rearranged form of bare monoclinic HfO2(001), then modified (O replaced by S: 0.9 per nm²), recoil ejection of S from the surface, kick along the outward normal to the S atom, which has 3 S-Hf bonds to the surface and is outermost, 1.06 nm² cell at 0 K, one trajectory after a recoil of 8.566 eV by r²SCAN molecular dynamics -> largest force drawing S back toward the surface 3.94 eV/Å, upward displacement of the S atom at maximum force 1.25 angstrom, outgoing angle θ_out measured from the normal as the S gets clear of the surface 16 °, lateral KE of the ejected S as it comes clear 0.05 eV, substrate kinetic energy as the sulfur atom escapes from the surface 0.37 eV, greatest atomic displacement in the substrate at the instant the recoiling S escapes 0.28 angstrom